{"compound": "monoclinic CoBa₂I₆", "space_group": "No. 12", "method": "r²SCAN+rVV10", "direction-averaged hole mass m_h (harmonic mean) [m₀]": 1.440, "maximum local spin moment [Bohr magnetons]": 2.565}
{"compound": "rhombohedral TeSeO₆", "space_group": "No. 148", "system": "1 + 1 superlattice", "method": "r2SCAN meta-GGA", "direction-averaged hole mass m_h (harmonic mean) [m₀]": 2.253, "maximum zone-centre phonon frequency ω_max of the modelled cell [cm-1]": 805.2}
{"compound": "tetragonal Tl₂TaSI₅", "space_group": "No. 107", "method": "r2SCAN meta-GGA", "remark": "doubtful", "direction-averaged hole mass m_h (harmonic mean) [m₀]": 0.831}
{"compound": "CsSbS2", "space_group": "R-3m", "method": "r2SCAN meta-GGA", "direction-averaged hole mass m_h (harmonic mean) [m₀]": 0.724}
{"compound": "monoclinic InGa₅Te₃Se₃", "space_group": "No. 8", "method": "HLE17", "direction-averaged hole mass m_h (harmonic mean) [m₀]": 0.501}
{"compound": "tetragonal LiAlSe₂", "space_group": "No. 115", "method": "DFT-LDA", "direction-averaged hole mass m_h (harmonic mean) [m₀]": 0.688}
{"compound": "tetragonal AuInI₄", "space_group": "No. 82", "method": "SCAN+rVV10", "direction-averaged hole mass m_h (harmonic mean) [m₀]": 0.780}
{"compound": "orthorhombic SiGe₃S₄Se₄", "space_group": "No. 44", "method": "HSE06+D3(BJ)", "direction-averaged hole mass m_h (harmonic mean) [m₀]": 0.815, "Hill-averaged shear modulus G_H [GPa]": 10.98, "Hill-averaged Young's modulus [GPa]": 28.12, "maximum zone-centre phonon frequency ω_max of the modelled cell [cm-1]": 551.2, "energy of mixing ΔE_mix (reference states: SiSSe and GeSSe, both in space group Cmmm) [meV per atom]": 1.498, "Poisson's ratio (Voigt–Reuss–Hill average)": 0.280}
{"compound": "orthorhombic SrCaZnTe₃", "space_group": "No. 63", "method": "HISS", "direction-averaged hole mass m_h (harmonic mean) [m₀]": 0.445, "maximum zone-centre phonon frequency ω_max of the modelled cell [cm-1]": 204.0}
{"compound": "monoclinic GeN₃Cl", "space_group": "No. 11", "method": "r2SCAN meta-GGA", "remark": "doubtful: it relaxed to a cell whose proportions differ from the given one's by over 8%", "direction-averaged hole mass m_h (harmonic mean) [m₀]": 1.335}
{"compound": "orthorhombic CsKAgSb", "space_group": "No. 40", "method": "GAM", "direction-averaged hole mass m_h (harmonic mean) [m₀]": 1.409, "maximum zone-centre phonon frequency ω_max of the modelled cell [cm-1]": 153.4, "energy of mixing ΔE_mix (reference states: K₂AgSb and Cs₂AgSb, both in space group Cmcm) [meV per atom]": 20.05}
{"compound": "monoclinic IrSiSe", "space_group": "No. 14", "method": "GAM", "direction-averaged hole mass m_h (harmonic mean) [m₀]": 0.323}
{"compound": "orthorhombic InGa₂Sb₂As", "space_group": "No. 44", "method": "r2SCAN meta-GGA", "remark": "doubtful: the gap is so narrow that the bands may be inverted", "direction-averaged hole mass m_h (harmonic mean) [m₀]": 0.050}
{"compound": "Li2LaYSe4", "space_group": "P2/m", "method": "r2SCAN meta-GGA", "direction-averaged hole mass m_h (harmonic mean) [m₀]": 0.795}
{"compound": "In2ZrBr6", "space_group": "P-3m1", "method": "rVV10", "remark": "doubtful", "direction-averaged hole mass m_h (harmonic mean) [m₀]": 0.819}
{"compound": "orthorhombic Pb₃S₂Se", "space_group": "No. 63", "method": "r2SCAN meta-GGA", "direction-averaged hole mass m_h (harmonic mean) [m₀]": 0.146}
{"compound": "hexagonal CsZnSb", "space_group": "No. 194", "method": "mBJ", "direction-averaged hole mass m_h (harmonic mean) [m₀]": 0.177}
{"compound": "tetragonal NaMgTlF₄", "space_group": "No. 107", "method": "rSCAN", "direction-averaged hole mass m_h (harmonic mean) [m₀]": 1.027}
{"compound": "monoclinic ordered Mg₀.₅Hg₀.₅S", "space_group": "No. 8", "method": "DFT (PBEsol)", "direction-averaged hole mass m_h (harmonic mean) [m₀]": 1.145, "Hill-averaged shear modulus G_H [GPa]": 21.64, "Hill-averaged Young's modulus [GPa]": 57.54, "Poisson's ratio (Voigt–Reuss–Hill average)": 0.330, "isotropic aggregate V_P [km s⁻¹]": 3.922}
{"compound": "CsCuTe", "space_group": "P63/mmc", "method": "PBEsol+U", "direction-averaged hole mass m_h (harmonic mean) [m₀]": 0.192}
{"compound": "tetragonal BeZnCd₂Se₄", "space_group": "No. 111", "method": "r2SCAN meta-GGA", "direction-averaged hole mass m_h (harmonic mean) [m₀]": 0.330, "maximum zone-centre phonon frequency ω_max of the modelled cell [cm-1]": 421.3}
{"compound": "CsRbS", "space_group": "R-3m", "method": "r2SCAN meta-GGA", "remark": "doubtful", "direction-averaged hole mass m_h (harmonic mean) [m₀]": 2.779}
{"compound": "monoclinic InAl₂GaAs₂Sb₂", "space_group": "No. 6", "method": "LMBJ", "direction-averaged hole mass m_h (harmonic mean) [m₀]": 0.221}
{"compound": "half-Heusler TaIrGe", "method": "DFT (PBEsol)", "direction-averaged hole mass m_h (harmonic mean) [m₀]": 0.653, "Hill-averaged shear modulus G_H [GPa]": 81.31, "Hill-averaged Young's modulus [GPa]": 216.9, "elastic stiffness constant C11 [GPa]": 295.2, "elastic stiffness constant C12 [GPa]": 178.0}
{"compound": "triclinic CuHg₂GaTeSe₂S", "space_group": "No. 1", "method": "HSE06 hybrid DFT", "direction-averaged hole mass m_h (harmonic mean) [m₀]": 0.157, "energy of mixing ΔE_mix (reference states: CuHg₂GaTe₃S and CuHg₂GaSe₃S, both in space group Cm) [meV per atom]": 8.470}
{"compound": "tetragonal NaLiSc₂Te₄", "space_group": "No. 82", "method": "DFT (PBEsol)", "direction-averaged hole mass m_h (harmonic mean) [m₀]": 2.671, "Hill-averaged shear modulus G_H [GPa]": 3.61, "Hill-averaged Young's modulus [GPa]": 10.28, "elastic stiffness constant C11 [GPa]": 30.07, "elastic stiffness constant C12 [GPa]": 20.48}
{"compound": "tetragonal Rb₆Au₄BrCl", "space_group": "No. 139", "method": "r²SCAN+SOC", "direction-averaged hole mass m_h (harmonic mean) [m₀]": 0.326}
{"compound": "trigonal CsRbZn₂Sb₂", "space_group": "No. 164", "method": "r2SCAN meta-GGA", "direction-averaged hole mass m_h (harmonic mean) [m₀]": 0.116}
{"compound": "rhombohedral Ge₂LaNbO₆", "space_group": "No. 146", "method": "r²SCAN+rVV10", "remark": "doubtful", "direction-averaged hole mass m_h (harmonic mean) [m₀]": 2.066}
{"compound": "orthorhombic Cs₂NaLiTeSe", "space_group": "No. 24", "method": "optB88-vdW", "direction-averaged hole mass m_h (harmonic mean) [m₀]": 0.921}
{"compound": "rhombohedral MgLu₂SiO₆", "space_group": "No. 148", "method": "AM05", "remark": "doubtful", "direction-averaged hole mass m_h (harmonic mean) [m₀]": 2.204}
{"compound": "cristobalite-like GeSe2", "space_group": "I-42d", "method": "r2SCAN meta-GGA", "direction-averaged hole mass m_h (harmonic mean) [m₀]": 0.503}